Computed values

According to revPBE, RuCoSnAl (P4mm) has a density of states N(E) averaged over approximately E$_F$ ± 0.2 eV of 0.339 states/eV per atom, a ⟨v$_F$⟩ of 4.542 10⁵ m/s, a spin polarisation near the Fermi level of 12.29 % and a max. atomic spin moment m$_s$ of 0.520 Bohr magnetons.
At the PBE level, IrRhCo$_8$ (P3m1) ((0001)-plane biaxial strain: +1.5%, cell clamped out of plane) shows a density of states N(E) averaged over approximately E$_F$ ± 0.2 eV of 1.097 states/eV per atom, a spin polarisation near the Fermi level of -38.04 %, a max. atomic spin moment m$_s$ of 1.859 Bohr magnetons, an E$_{strain}$ of 8.326 meV atom⁻¹ and an average in-plane normal stress (+ tensile, − compressive) of 7.540 GPa.
At the r2SCAN level, GdZnTl (P6$_3$/mmc) (remark: doubtful) shows a density of states N(E) averaged over approximately E$_F$ ± 0.2 eV of 0.380 states/eV per atom and a spin polarisation near the Fermi level of -6.26 %.
At the PBEsol level, PtNi$_3$ (P2/m) shows a density of states N(E) averaged over approximately E$_F$ ± 0.2 eV of 1.436 states/eV per atom, a ⟨v$_F$⟩ of 2.647 10⁵ m/s, a spin polarisation near the Fermi level of -56.55 % and a max. atomic spin moment m$_s$ of 0.726 Bohr magnetons.
At the r2SCAN level, Pd$_6$AlBBi (P$\bar{6}$) (uniaxial strain ∥ [0001]: -1.2%) shows a density of states N(E) averaged over approximately E$_F$ ± 0.2 eV of 0.292 states/eV per atom, an E$_{strain}$ of 0.724 meV atom⁻¹ and a uniaxial stress σ (positive in tension) of -1.410 GPa.
According to optB86b-vdW, YZrPt4 (F-43m) (at 15 GPa) has a density of states N(E) averaged over approximately E$_F$ ± 0.2 eV of 0.587 states/eV per atom.
According to r2SCAN, TaW$_2$MoN$_4$ (P$\bar{3}$m1) ((0001)-plane biaxial strain: -1.6%) has a density of states N(E) averaged over approximately E$_F$ ± 0.2 eV of 0.397 states/eV per atom and an average in-plane normal stress (+ tensile, − compressive) of -12.49 GPa.
According to PBE, TaHf$_2$C$_3$ (Immm) (at the lattice parameters of TaTi$_2$C$_3$) has a density of states N(E) averaged over approximately E$_F$ ± 0.2 eV of 0.212 states/eV per atom, a polarization-averaged intraband plasma energy of 6.061 eV and a direction-averaged ρλ of 11.04 10⁻¹⁶ Ω m².